First-principles data

According to RPBE//rev-vdW-DF2, the reaction Mo(PhEt)* → Mo* + PhEt* on Mo(110) (PhEt: ethylbenzene) (remark: this method puts whole depositions too far uphill) has a reaction energy (each species adsorbed separately) of -0.11 eV. At the optB88-vdW//rev-vdW-DF2 level, the reaction Ru(Me-amd)* + O* → Ru(CH3NC(CH3)NCH2)* + OH* on Ru(10-15) (Me-amd: N,N'-dimethylacetamidinate) (remark: this method puts whole depositions too far uphill) shows a reaction energy (each species adsorbed separately) of 0.13 eV.